DFT results

When orthorhombic Gd₄ON₃ in Cmmm, no. 65 is calculated with r2SCAN meta-GGA, the minimum Gd–N interatomic distance is 2.45 Å and the minimum Gd–O interatomic distance is 2.49 Å.
We ran r2SCAN meta-GGA on LaScRhSi2 in I-4m2 and found that its d_NN(Si–Si) is 2.44 Å, its minimum Rh–Si interatomic distance is 2.62 Å, its minimum Sc–Si interatomic distance is 2.62 Å and its minimum La–Si interatomic distance is 3.21 Å.
When tetragonal BiSn₃Zn₄Sr₂ in P4̄m2, no. 115 is calculated with r2SCAN meta-GGA, the minimum Zn–Sn interatomic distance is 2.60 Å, the minimum Zn–Bi interatomic distance is 2.84 Å and the minimum Sr–Zn interatomic distance is 3.55 Å.
When monoclinic Co₂Ce₂Ge₂C in C2/m, no. 12 is calculated with r2SCAN meta-GGA, the minimum Co–C interatomic distance is 1.77 Å, the minimum Co–Ge interatomic distance is 2.39 Å and the minimum Ce–C interatomic distance is 2.67 Å.